{"formula": "ThAl", "sg": "Cmcm", "case": "uniaxial [100] strain of +2.4%", "xc": "DFT-r2SCAN", "lowest optical phonon frequency at Γ (imaginary shown as negative) [cm⁻¹]": 81.20}